Computed values

Crystal, Case, Functional, Remark, "E_a from an Arrhenius fit of the defect diffusivity over 100–400 °C, charge state +1 [eV]", "log10 D_0 (cm²/s), q = +1, 100–400 °C"
a-In-Ga-Sn-O (In:Ga:Sn = 4:1:1) containing an H_i defect, 155-atom sample no. 5, DD-PBE0 + transition-state theory with r2SCAN prefactors, "a learned potential made the glass; the activation energy is too high, to judge by measurements on In-Ga-Zn oxides", 1.43, -1.1